First-principles data

Li₉SbAs₂ (space group #139) | DD-r2SCANH with spin-orbit coupling | excess of the least direct gap over the band gap by DD-r2SCANH 0.39 eV
SrGeTeO6 (space group P312) | DD-r2SCANH with spin-orbit coupling | excess of the least direct gap over the band gap by DD-r2SCANH 0.18 eV
ScAl(OH)₆ (space group #148) | DD-r2SCANH | excess of the least direct gap over the band gap by DD-r2SCANH 0.24 eV
KReO₄ (space group #141) | DD-r2SCANH with spin-orbit coupling | excess of the least direct gap over the band gap by DD-r2SCANH 0.00 eV